We ran rev-vdW-DF2 on PdTe2 (P-3m1) (+1% uniaxial strain along [11-20]) and found that its mean density of states in a window of roughly ±0.2 eV centred on EF is 0.512 states/eV per atom, its average band velocity magnitude at EF is 6.244 10⁵ m/s, its strain energy is 0.607 meV per atom and its σ (uniaxial, tension positive) is 0.752 GPa. We ran OFR2 on C2GeSbTi4 (P-6m2) and found that its atomic volume is 14.0 Å^3/atom.